Computed values

r2SCAN meta-GGA gives FeTi2O5 (space group Cmcm) a bulk modulus of 189 GPa.
r2SCAN meta-GGA gives cubic Hg1 In2 O4 (space group Fd-3m, no. 227) a lattice thermal conductivity in its best direction at 300 K by the Boltzmann equation in r2SCAN of 4.30 W/(m K).
r2SCAN+rVV10 predicts that orthorhombic Te5 Tm2 (space group Cmcm, no. 63) (remark: 4f moments left out) has a net moment of 0.00 μB/atom.
phonons at Γ and the response to a field (r2SCAN) predicts that BeCdSi2P4 (space group I-4) has a static permittivity, as AMSET was given it of 11.2 and a polar phonon's effective energy of 54 meV.
r2SCANh predicts that monoclinic Ag1 Na3 O6 Sn2 (space group C2/m, no. 12) has a calculated band gap of 2.18 eV.
r2SCAN+rVV10 predicts that monoclinic Ag2 Cd1 S3 Se1 Si1 (space group Cm, no. 8) has a volume of 22.6 Å³/atom.
r2SCAN meta-GGA gives orthorhombic Al5 As3 S3 (space group Pmm2, no. 25) a lattice thermal conductivity in its best direction at 300 K by the Boltzmann equation in r2SCAN of 34.15 W/(m K).
r2SCAN meta-GGA gives orthorhombic C4 Nb3 Ti1 (space group Cmmm, no. 65) a spin polarisation of the current, negative for the minority spin of 0.00 %, a lowest plasma frequency of any direction of 6.21 eV, a highest plasma frequency of any direction of 6.35 eV, a resistivity times mean free path of 9.1 10⁻¹⁶ Ω m², a resistivity times mean free path, along the best axis of 8.9 10⁻¹⁶ Ω m² and a resistivity times mean free path, along the worst axis of 9.2 10⁻¹⁶ Ω m².